Formula; Space group; System; Theory; Remark; Mean outward displacement of first-shell atoms from the defect site [Å]; Maximum displacement of a host atom from its unrelaxed position [Å]
Ti3AuN2; P6_3/mmc; neutral vacancy on the Au sublattice, periodic cell with 48 atoms; r2SCAN; -; -0.017; 0.043
YRuAl11; P-1; neutral Y-on-Al antisite (next to 10 Al), periodic cell with 26 atoms; r2SCAN; -; 0.073; 0.118
Pd3NiSe4; P4_2/m; neutral vacancy on the Se sublattice, periodic cell with 32 atoms; r2SCAN; -; -0.023; 0.099
ordered Zr0.5Ti0.5As; R3m; neutral As-on-Zr antisite, periodic cell with 28 atoms; r2SCAN; -; -0.010; 0.132
CsCl-type LaTl; -; neutral vacancy on the La sublattice, periodic cell with 32 atoms; r2SCAN; -; -0.014; 0.184
Sr3Ti2SnO9; P-3m1; neutral Sr vacancy (site 1 of 2), 30-atom cell; PBEsol; -; 0.049; 0.104
Ga5AlAs2Sb4; Pmm2; neutral As-on-Ga antisite (site 1 of 5), 24-atom cell; r2SCAN; -; 0.121; 0.142
ordered HfSe1.75Te0.25; P3m1; neutral vacancy on the Se sublattice (site 7 of 7), periodic cell with 36 atoms; r2SCAN+D3(BJ); -; 0.339; 0.363
W2Mo2GeSi7; P4mm; neutral W vacancy (next to 4 Ge and 6 Si), 48-atom cell; r2SCAN; -; -0.040; 0.085
InSnBi; P3m1; neutral vacancy on the Sn sublattice, periodic cell with 27 atoms; PBEsol; -; -0.007; 0.103
MnFeSi2; P4/mmm; neutral Mn-on-Fe antisite, 32-atom cell; r2SCAN; -; 0.052; 0.058
Hf12Al3Sn; P4/mmm; neutral Sn-on-Al antisite (site 1 of 2), 32-atom cell; r2SCAN; -; 0.027; 0.042
strontium tellurate (SrTeO4); C2/c; neutral vacancy on the O sublattice (next to 1 Te), periodic cell with 24 atoms; HSE06; -; -0.034; 0.291
SrUSe2O8; P-1; neutral vacancy on the O sublattice (site 8 of 8), periodic cell with 24 atoms; PBEsol; -; 0.242; 0.305
ordered CuIn0.5Al0.5SSe; C2; neutral vacancy on the Al sublattice, periodic cell with 32 atoms; r2SCAN; -; -0.021; 0.188
Mg14InBi; P4/mmm; neutral vacancy on the Mg sublattice (site 1 of 5), periodic cell with 32 atoms; r2SCAN; -; -0.001; 0.037
ScPt2Zn2Ga2; R-3m; neutral Ga-on-Pt antisite, periodic cell with 28 atoms; r2SCAN; -; 0.054; 0.364
Sc5IrPt4; P4/mmm; neutral vacancy on the Pt sublattice (14-fold site), periodic cell with 40 atoms; r2SCAN; -; -0.028; 0.183
La6IrO12; R-3; neutral vacancy on the O sublattice (next to 4 La), periodic cell with 38 atoms; r2SCAN; -; 0.184; 0.302
manganese(II) fluorosulfate (MnS2O6F2); P-3; neutral Mn-on-S antisite, periodic cell with 33 atoms; r2SCAN+rVV10; -; 0.203; 0.281
TaRhCuGa; F-43m; neutral Ta-on-Ga antisite, periodic cell with 32 atoms; r2SCAN; -; 0.043; 0.426
TiNbVSn; F-43m; neutral Nb-on-Ti antisite, periodic cell with 32 atoms; r2SCAN; doubtful; 0.015; 0.023
Sr2OsH6; Fm-3m; neutral vacancy on the Os sublattice, periodic cell with 72 atoms; r2SCAN; -; 0.333; 0.333
Au7AgGa2Sb2; I4/mmm; neutral vacancy on the Au sublattice (6-fold site), periodic cell with 24 atoms; r2SCAN; -; -0.212; 1.045
6R-calcium disilicide; R-3m; neutral vacancy on the Ca sublattice, periodic cell with 24 atoms; r2SCAN; -; -0.021; 0.098
ordered ZnSe0.5Te0.5; R3m; neutral Te-on-Zn antisite (next to 1 Se and 3 Te), periodic cell with 28 atoms; HSE06; -; 0.277; 0.680
UFe5Si3; P4/mmm; neutral vacancy on the Fe sublattice (14-fold site), periodic cell with 36 atoms; PBEsol; doubtful; -0.015; 0.044
double perovskite Pb2CoTeO6; C2/m; neutral vacancy on the O sublattice (site 1 of 2), periodic cell with 30 atoms; HSE06; -; 0.024; 0.206
SrIn5; F-43m; neutral vacancy on the Sr sublattice, periodic cell with 24 atoms; r2SCAN; -; -0.168; 0.620
CaCoAsO4F; C2/c; neutral Ca-on-Co antisite, periodic cell with 32 atoms; r2SCAN; -; 0.157; 0.275
ordered Sn0.5Ge0.5Sb2Te4; Pm; neutral vacancy on the Sb sublattice (site 3 of 4), periodic cell with 28 atoms; r2SCAN+rVV10; -; -0.021; 0.220
ordered Mg0.375Cd0.375Zn0.25Se; P-4; neutral vacancy on the Cd sublattice (site 2 of 2), periodic cell with 32 atoms; r2SCAN; -; -0.040; 0.092